DFT results

crystal & case & theory & remark & mean length of the bonds involved in the stretch [angstrom] & Cartesian harmonic force constant k coupling the two atoms along their bond [eV/Å²] \\
\hline
α-cristobalite SiO2(101) with 4.9 single silanols per nm² & band of the symmetric C-H stretch of CH3 bonded to C (6 modes per cell) at the reacting site after the step O-H* + Hf(OiPr)4 → O-Hf(OiPr)3* + iPrOH, 1.6 nm² cell & r²SCAN+rVV10 & the product may have lower forms & 1.094 & 29.7 \\